Within DFT-PBEsol, the (0 1 0) surface of Al2GaLa2As in Imm2, No. 44 (4.3 Å thick) is found to have a mean distance to the closest neighbouring atom of 2.677 Å, a separation of the film's two opposite outermost atomic planes of 2.679 Å and a minimum atomic pair distance r_min of 2.467 Å.
The (1 0 0) surface of GaIn2Sb3 in I-4m2, No. 119 (9.2 Å thick) was studied in DFT (LDA) (remark: doubtful: it includes the strain energy of another functional's geometry), where its specific surface energy equals 0.52 J m-2.
Within r2SCAN+D3(BJ)-ATM, a sheet of Sn2S3Se in Cm (3 layers) is found to have a cleaving energy of 0.23 J m-2.
Within DFT-PBE, Al6P3Sb2As in Pm, No. 6 is found to have a ΔHf of -0.40 eV atom⁻¹.
Within DFT-PBEsol, the (0001) surface of PtMn3 in P6_3/mmc, No. 194 (5.9 Å thick) (remark: doubtful: it includes the strain energy of another functional's geometry) is found to have a specific surface energy of 3.08 J m-2.
Within DFT-PBE, In substituting for Ge (4-fold site) in γ-Ge3N4 in Fd-3m (1 in 12) (remark: doubtful: the moment doesn't fit the electron count, so bands are partly filled on this k-mesh) is found to have a total magnetic moment per cell of 0.879 μB and a largest on-site spin moment of 0.140 μB.
Within PBE+D3(BJ), an atomically thin sheet of MoW2S5Se in Cm, No. 8 (2 ML) (remark: doubtful) is found to have an E_vac − E_VBM of 5.42 eV.
A neutral Sn vacancy in SnSiGe2 in Pmn21 (32-atom cell, from the pure elements) was studied in DFT-PBE (remark: doubtful: it includes the strain energy of another functional's geometry), where its energy of formation equals 1.89 eV.